Calculated properties

DFT-r2SCAN predicts that MgHgSe$_2$ (space group #122) has a total magnetic moment per atom of 0.0 μB/atom. r2SCAN+D4 predicts that SiNCl (space group #59) (remark: without LO-TO splitting) has a highest-frequency Γ mode without LO–TO splitting of 1018 cm⁻¹.